DFT results

crystal	symmetry	functional	volume [Å³/atom]
orthorhombic CuRhCa2	Amm2	r²SCAN	22.8
Tutton salt Rb2Mn(SeO4)2·6H2O	-	r2SCAN+U	11.9
antiperovskite Nd3SnN	Pm-3m	r2SCAN+rVV10	24.7
monoclinic PuPa2Rb3Te6	C2/m	r2SCAN+rVV10	38.3
hexagonal Al3Ni2Er	P6/mmm	r²SCAN	15.4
tetragonal Cr2ThSi2	I4/mmm	r²SCAN	17.9
tetragonal In2MgCuTe4	I-42m	r2SCAN+rVV10	33.2
rhombohedral Ga7Ag2Sr3	R-3m	r²SCAN	21.4
TiRh4In3	I4/mmm	r²SCAN	16.0
Sn5W8O22	P63/m	r2SCAN+U	13.8
orthorhombic Ga3Ag5Ca2	Cmc21	r²SCAN	19.9
monoclinic Ag4LiCl7	Cm	r²SCAN	22.5